Computed values

PBEsol gives Pb-doped rutile TiO<sub>2</sub> with 2 Pb replacing Ti and 2 O vacancies per 8 formula units (stress-free monoclinic cell (Cm), most stable ordering examined, axes of the rutile prototype with a ≤ b, constant-strain values for one domain at 0 K) (remark: the same calculation in r2SCAN+rVV10 missed its lab check; the rutile cell is probably only metastable; the rutile cell is partly reconstructed; the cell is polar, so this may be a frozen ferroelectric's response; undoped rutile TiO2 comes out much too soft) a b-axis relative permittivity between −1 and +1 MV/cm of 64.0, an induced polarisation along the b axis at 1 MV/cm, in the stiffer sense of 5.50 μC/cm², a charged energy density for a b-axis field of 1 MV/cm with the dielectrically stiffer polarity of 2.73 J/cm³, an induced polarization along b at 1 MV/cm for the field polarity with the larger response of 5.66 μC/cm² and an energy storage density at 1 MV/cm along b, in the softer direction of 2.86 J/cm³.
r2SCAN+rVV10 with PBEsol's Born charges and ε∞ predicts that RP Sr<sub>3</sub>Ti<sub>2</sub>O<sub>7</sub> ((001) film at -2% biaxial strain, space group Ccce, the ideal Ruddlesden-Popper cell's axes a ≤ b, single domain at 0 K and fixed strain) (remark: this method missed its lab check) has an out-of-plane differential permittivity averaged over fields from −1 to +1 MV/cm of 34.6, a field-induced polarization perpendicular to the film at 1 MV/cm of 2.98 μC/cm² and an energy density ∫E dP on charging to 1 MV/cm along the surface normal of 1.49 J/cm³.